{"formula": "CuGaS2", "sg": "R3m", "xc": "PET-MAD-S 1.6 (machine-learned potential)", "energy relative to the I-42d structure [meV/atom]": 194.1}
{"formula": "rhombohedral ZnSnAs₂ (zinc tin arsenide)", "sg": "R3m, #160", "xc": "WC", "remark": "doubtful: it includes the strain energy of another functional's geometry", "energy relative to the I-42d structure [meV/atom]": 32.45}
{"formula": "stishovite (silica)", "sg": "P4₂/mnm, #136", "xc": "WC", "energy relative to the I-42d structure [meV/atom]": -64.15}
{"formula": "trigonal NaS₂ (sodium tetrasulfide)", "sg": "P3̄m1, #164", "xc": "PET-OMAD-S (machine-learned potential)", "remark": "doubtful: it includes the strain energy of another functional's geometry", "energy relative to the I-42d structure [meV/atom]": 771.5}
{"formula": "CuInS2", "sg": "R3m", "xc": "PBE+D3", "energy relative to the I-42d structure [meV/atom]": 85.54}
{"formula": "CuPt-ordered InSb₀.₅As₀.₅", "xc": "AM05", "remark": "doubtful: it includes the strain energy of another functional's geometry", "energy relative to the I-42d structure [meV/atom]": 14.97}
{"formula": "cubic MgIn₂Se₄ (magnesium indium selenide)", "sg": "Fd3̄m, #227", "xc": "PBE+D3(BJ)", "energy relative to the I-42d structure [meV/atom]": -23.12}
{"formula": "SiS2", "sg": "Pa-3", "xc": "LDA", "energy relative to the I-42d structure [meV/atom]": 347.4}
{"formula": "orthorhombic lithium silver fluoride LiAgF₂", "sg": "Pmn2₁, #31", "xc": "r²SCAN", "remark": "doubtful: it includes the strain energy of another functional's geometry", "energy relative to the I-42d structure [meV/atom]": -11.57}
{"formula": "CuGaTe2", "sg": "I41/amd", "xc": "PBEsol+D3(BJ)", "remark": "doubtful: it includes the strain energy of another functional's geometry", "energy relative to the I-42d structure [meV/atom]": 72.17}
{"formula": "CuAu-ordered CuInTe2", "sg": "P-4m2", "xc": "LDA", "energy relative to the I-42d structure [meV/atom]": 3.55}
{"formula": "SnS2", "sg": "Fd-3m", "xc": "LDA", "energy relative to the I-42d structure [meV/atom]": -110.6}
{"formula": "GeS2", "sg": "Pa-3", "xc": "r²SCAN", "remark": "doubtful: it includes the strain energy of another functional's geometry", "energy relative to the I-42d structure [meV/atom]": 462.3}
{"formula": "tetragonal ZnGeAs₂ (zinc germanium arsenide)", "sg": "P4̄m2, #115", "xc": "GGA-PBE", "energy relative to the I-42d structure [meV/atom]": 24.52}
{"formula": "tetragonal CuGaSe₂ (copper gallium diselenide)", "sg": "I4₁/amd, #141", "xc": "r²SCAN", "remark": "doubtful: it includes the strain energy of another functional's geometry", "energy relative to the I-42d structure [meV/atom]": 257.9}
{"formula": "tetragonal CuInSe₂ (copper indium diselenide)", "sg": "I4₁/amd, #141", "xc": "PET-OMAD-S (machine-learned potential)", "energy relative to the I-42d structure [meV/atom]": 161.1}